Crystal; Space group; Theory; Formation energy [eV/atom]
PtPdTi4; #123; r2SCAN; -0.6
NbSi; #62; r2SCAN; -0.6
Pd8Pt2In; C2/m; r2SCAN; -0.2
Pu3CeP4; #65; r2SCAN; -1.6